- Al3BNP3 (Cm), at 4 GPa: HSE06 hybrid DFT calculated band-gap energy 0.81 eV
- Hf<sub>2</sub>ZrVN<sub>4</sub> (Pmm2, No. 25): HISS calculated band-gap energy 0.00 eV
- Hg<sub>2</sub>Al (P2<sub>1</sub>/m, No. 11): HISS calculated band-gap energy 0.00 eV
- ordered Pd<sub>2</sub>In<sub>0.5</sub>Ga<sub>0.5</sub>Al<sub>2</sub> (C2/m, No. 12), -3% strain applied along the [001] axis: HSE06 hybrid DFT calculated band-gap energy 0.00 eV